DFT results

We ran r²SCAN on Mn3ZnC (Pm-3m, no. 221) and found that its single-crystal elastic constant C11 is 266 GPa, its single-crystal elastic constant C12 is 47.1 GPa and its single-crystal elastic constant C44 is 82.6 GPa. We ran r²SCAN+U on CaTiO(PO4) (C2/c, no. 15) and found that its valence-band separation E_v1 − E_v2 within the VBM spin channel is 0.00 eV.